Calculated properties

* HfO2 (space group Pca21), Al on Hf's site next to a vacancy of O, charge +2, spin 1/2, on the O site with 4 Hf at a mean 2.18 Å, about C1 symmetry, nucleus: Hf with 7 O at 2.04 to 2.50 Å, 2.5 Å from the atom with the most spin: HSE06 (remark: the electron may be partly the host's own; the isotropic part lacks core polarization) Hf-177 isotropic HFCC -8.32 MHz, dipolar ¹⁷⁷Hf hyperfine coupling constant T (A∥ = a_iso + 2T) 0.33 MHz